Within ωB97X-D3(BJ), gaseous P(vinyl)2⁻ (singlet, anion of: divinylphosphorus) is found to have a P-C distance (center to ligand) of 1.792 Å and a C-P-C angle of 99 degrees.
Within PBE0-D3(BJ), gaseous PMe2(SMe) is found to have a P-C distance (centre to ligand) of 1.840 Å, a P-S distance (centre to ligand) of 2.112 Å, an intrinsic atomic orbital charge on the central P of 0.49 e and a Bader charge on the central P of 1.38 e.
gaseous PMe2(NHMe) was studied in PBE0-D3(BJ), where its P-C distance (centre to ligand) equals 1.836 Å, its P-N distance (centre to ligand) equals 1.700 Å, its intrinsic atomic orbital charge on the central P equals 0.71 e and its Bader charge on the central P equals 1.77 e.
Within ωB97X-D3(BJ), gaseous PEt3 (name: triethylphosphine) is found to have a P-C distance (center to ligand) of 1.847 Å and a C-P-C angle of 100 degrees.
Within ωB97X-D3(BJ), gaseous PMe2(OtBu)⁺ (doublet, cation of: (tert-butoxy)dimethylphosphine) is found to have a P-C distance (center to ligand) of 1.786 Å, a P-O distance of 1.551 Å, a C-P-C angle of 111 degrees, a smallest C-P-O angle of 106 degrees and a largest C-P-O angle of 115 degrees.
Within ωB97X-D3(BJ), gaseous P(vinyl)2⁺ (singlet, cation of: divinylphosphorus) is found to have a P-C distance (center to ligand) of 1.741 Å and a C-P-C angle of 104 degrees.
Within ωB97X-D3(BJ), gaseous PMe2(NCO) (name: (isocyanato)dimethylphosphine) is found to have a P-C distance (center to ligand) of 1.831 Å, a P-N distance of 1.726 Å, a C-P-C angle of 99 degrees, a smallest C-P-N angle of 98 degrees and a largest C-P-N angle of 99 degrees.
gaseous PMe⁺ (doublet, cation of: methylphosphorus) was studied in ωB97X-D3(BJ), where its P-C distance equals 1.731 Å.
Within ωB97X-D3(BJ), gaseous PMe⁻ (doublet, anion of: methylphosphorus) is found to have a P-C distance of 1.890 Å.
gaseous PEt⁻ (doublet, anion of: ethylphosphorus) was studied in ωB97X-D3(BJ), where its P-C distance (center to ligand) equals 1.879 Å.
gaseous PMe2(NEt2) was studied in PBE0-D3(BJ), where its P-C distance (centre to ligand) equals 1.837 Å, its P-N distance (centre to ligand) equals 1.694 Å, its intrinsic atomic orbital charge on the central P equals 0.70 e and its Bader charge on the central P equals 1.78 e.
gaseous PEt2 (name: diethylphosphorus) was studied in ωB97X-D3(BJ), where its P-C distance (center to ligand) equals 1.845 Å and its C-P-C angle equals 99 degrees.
Within ωB97X-D3(BJ), gaseous PMe2(NHtBu)⁺ (doublet, cation of: (tert-butylamino)dimethylphosphine) is found to have a P-C distance (center to ligand) of 1.801 Å, a P-N distance of 1.634 Å, a C-P-C angle of 110 degrees, a smallest C-P-N angle of 107 degrees and a largest C-P-N angle of 113 degrees.
Within ωB97X-D3(BJ), gaseous PEt3⁺ (doublet, cation of: triethylphosphine) is found to have a P-C distance (center to ligand) of 1.798 Å, a smallest C-P-C angle of 112 degrees and a largest C-P-C angle of 113 degrees.